DFT results

[r²SCAN+D4] AgIn2NaTe4 (space group I-4), V_Na (q = 0) center, 32-atom cell, from the pure elements (remark: doubtful: it includes the strain energy of another functional's geometry): defect formation energy = 2.7 eV
[TM] In6Mg6Sr (space group C2/m), V_Mg (q = 0) center (site 3 of 3), 26-atom cell, from the pure elements (remark: doubtful: it includes the strain energy of another functional's geometry): defect formation energy = 0.9 eV
[TM] GaBP2 (space group P3m1), neutral P-on-Ga antisite (site 1 of 2), 32-atom cell, from the pure elements (remark: doubtful: it includes the strain energy of another functional's geometry): defect formation energy = 2.0 eV
[PET-MAD-S 1.6 (machine-learned potential)] IrRh (space group P4/mmm), B_i (q = 0) center, 32-atom cell, Ir-rich: defect formation energy = 0.2 eV
[HSE06] Pb3S2Se (space group Cm), V_Pb (q = 0) center (site 4 of 6), 36-atom cell, from the pure elements (remark: doubtful: it includes the strain energy of another functional's geometry): defect formation energy = 2.3 eV
[AM05] Si6Sn (space group C2/m), H_i (q = 0) center, 42-atom cell, Si-rich (remark: doubtful: it includes the strain energy of another functional's geometry): defect formation energy = 1.3 eV
[r²SCAN] AlAsGa2P2 (space group P1), V_P (q = 0) center (site 4 of 4), 24-atom cell, from the pure elements: defect formation energy = 3.7 eV
[PBEsol] GaNb2Zn3 (space group R-3m), Ga_Nb (q = 0) center, 24-atom cell, from the pure elements: defect formation energy = 1.7 eV
[PBEsol] AuMg2Rh (space group P4/mmm), Mg_Rh (q = 0) center, 32-atom cell, from the pure elements: defect formation energy = 1.1 eV
[optB88-vdW] As3SSc4 (space group Cmmm), S_As (q = 0) center (site 1 of 2), 32-atom cell, from the pure elements (remark: doubtful: it includes the strain energy of another functional's geometry): defect formation energy = -1.4 eV
[PBEsol] ordered Ga0.25Al0.75Sb (space group P3m1), Sb_Ga (q = 0) center, 32-atom cell, from the pure elements: defect formation energy = 1.4 eV
[HSE06] AsGa2InN2 (space group Imm2), V_Ga (q = 0) center (next to 4 N), 30-atom cell, from the pure elements (remark: doubtful: it includes the strain energy of another functional's geometry): defect formation energy = 2.3 eV